Computed values

freestanding rutile-type TiO2 (P42/mnm) nanosheet with (110) faces and a thickness of 6 cation layers, 2×1 supercell, non-passivated, 2 Dy_Ti and 1 V_O in each 38 Å² cell, dopants placed in the outermost cation layer / r²SCAN+rVV10 (remark: not checked against measurements; includes a lasting rearrangement of the host) / solution energy (taking up bixbyite Dy2O3 and giving off rutile TiO2): 0.378 eV per Dy / change on doping in the vacuum-level step (face near the dopants minus far face): -0.50 eV
normal-density SiO2 continuous random network generated by bond switching, one Xe atom, at one cell's bottleneck, in a ring of 7 Si and 7 O atoms, centred 2.21 Å from the nearest atom of the undisturbed glass, closest contact Xe to O 2.74 Å, at the transition state / r²SCAN+rVV10 (remark: the glass is a bond-switching model) / Bader charge of Xe: 0.06 e / largest displacement of an atom of the glass: 0.63 Å / strain energy of the glass: 0.95 eV